Ta2WZrSi4 in Pmm2 | r2SCAN | mean atomic volume 16.2 Å^3/atom
LaLuO₃ (lanthanum lutetium oxide) in P3m1 | PBE | mean atomic volume 14.9 Å^3/atom